{"formula": "AcAl4", "sg": "I4/mmm", "xc": "r²SCAN", "net magnetization [μ_B/atom]": 0.00}
{"formula": "TbIr2P", "sg": "P21/c", "case": "(10-1) surface", "xc": "r²SCAN", "work function φ [eV]": 4.24}
{"formula": "MgZnAl2GeTe3", "sg": "Pmc21", "xc": "a search for surface states (r2SCAN)", "calculated in-gap extent of unoccupied surface states below the bulk CBM [eV]": 0.00, "calculated in-gap extent of occupied surface states above the bulk VBM [eV]": 0.00, "calculated energy range of the band gap covered by surface states [eV]": 0.00}
{"formula": "ordered ZrSe0.5S1.5", "sg": "Imm2, orthorhombic", "case": "interstitial Ag (Ag_i)", "xc": "r2SCAN+rVV10", "remark": "may include the filling of a band", "Ag binding energy (one added atom) [eV]": 0.12}
{"formula": "ZrTcN3 (1 3 2) surface", "sg": "Cmcm, orthorhombic", "xc": "r²SCAN", "work function φ [eV]": 4.29}
{"formula": "Ti25Pd27Sn26", "sg": "R3, rhombohedral", "case": "neutral Ti vacancy (V_Ti), Ti-rich", "xc": "r²SCAN", "energy of formation [eV]": 2.66}
{"formula": "ordered Ba0.75Sr0.25O (1 1 0) surface", "sg": "Pm-3m, cubic", "xc": "r²SCAN", "surface formation energy [J/m2]": 0.62}
{"formula": "Zr2Fe3Ni (11-26) surface", "sg": "R-3m, rhombohedral", "xc": "r²SCAN", "surface formation energy [J/m2]": 2.43}
{"formula": "Ba2Y2Sc6In4O3", "sg": "I4/mmm", "xc": "r²SCAN", "K_0 [GPa]": 52}
{"formula": "Al32BiAs31", "sg": "P-43m, cubic", "xc": "r2SCANh", "formation energy from the elements [eV per atom]": -0.63}
{"formula": "LiCu3HfTe4", "sg": "P-43m, cubic", "xc": "r²SCAN", "mean atomic volume [Å^3/atom]": 26.0}
{"formula": "Ca7Mg16GeF48", "sg": "P1, triclinic", "xc": "r2SCAN0", "mean atomic volume [Å^3/atom]": 12.9}
{"formula": "Mg2TaN3", "sg": "P21/c, monoclinic", "xc": "r²SCAN", "G [GPa]": 146, "elastic modulus [GPa]": 345}
{"formula": "ScAsS", "sg": "P4/nmm", "xc": "r2SCAN+rVV10", "formation energy from the elements [eV per atom]": -1.56}
{"formula": "RhBiSb (1 0 0) surface", "sg": "P21/c, monoclinic", "case": "sites: 1", "xc": "RPA, on RPBE's structures", "ΔE_O* (RPA) [eV]": 1.14, "RPA adsorption energy of OH [eV]": 0.53, "E_ads(O) − E_ads(OH) (RPA) [eV]": 0.62}
{"formula": "BiInF6", "sg": "R-3, rhombohedral", "xc": "HSE06+D3", "calculated E_g (direct) [eV]": 6.16, "calculated band gap in the presence of spin-orbit coupling [eV]": 5.27, "ρ [g/cm³]": 5.43, "energy above the convex hull of competing phases [meV/atom]": 48}
{"formula": "Cs2Se2", "sg": "Pbam, orthorhombic", "xc": "r2SCAN+rVV10", "net magnetization [μ_B/atom]": 0.00}
{"formula": "Pt4Cu", "sg": "I4/m", "xc": "r²SCAN", "mean surface energy of the equilibrium morphology [J/m2]": 1.77, "equilibrium morphology flatness": 1, "elongation of the equilibrium crystal shape": 1.02, "Wulff shape sphericity Ψ": 0.92, "nanoparticle formation energy (size 5 nm) [eV per atom]": 0.125}
{"formula": "YAl3O6", "sg": "C2/c", "xc": "r²SCAN", "formation energy from the elements [eV per atom]": -3.45}
{"formula": "Sc3B4Sb", "sg": "P-6m2, hexagonal", "xc": "r²SCAN", "G [GPa]": 117, "elastic modulus [GPa]": 277}
{"formula": "Sc8Se3S4", "sg": "C2/m, monoclinic", "xc": "r²SCAN", "K_0 [GPa]": 88}
{"formula": "CdCl2-type NiI2", "sg": "R-3m", "xc": "r²SCAN", "G [GPa]": 11, "elastic modulus [GPa]": 26}
{"formula": "Sc2ZrGa", "sg": "P-3m1, trigonal", "xc": "r²SCAN", "ρ [g/cm³]": 4.95, "energy above the convex hull of competing phases [meV/atom]": 39, "E_coh [eV per atom]": 4.52, "D(E_F) [per eV per atom]": 0.81}
{"formula": "Ta2Nb3Te4", "sg": "C2/m", "xc": "r²SCAN", "ρ [g/cm³]": 8.89, "energy above the convex hull of competing phases [meV/atom]": 78, "E_coh [eV per atom]": 5.28, "D(E_F) [per eV per atom]": 0.23}